Computed values

Calculations on hexagonal YAl$_2$ in P6$_3$/mmc, #194 (species: O2) with DFT-r2SCAN yield an energy liberated on incorporation of O$_2$ of 11.08 eV per molecule and a relative mass taken up as O$_2$ in the first step of 33.6 %.
Calculations on monoclinic Pb$_3$Bi$_2$O$_3$ in P2$_1$/m, #11 (species: O2) with rev-vdW-DF2 yield an energy liberated on incorporation of O$_2$ of 4.40 eV per molecule and a relative mass taken up as O$_2$ in the first step of 4.4 %.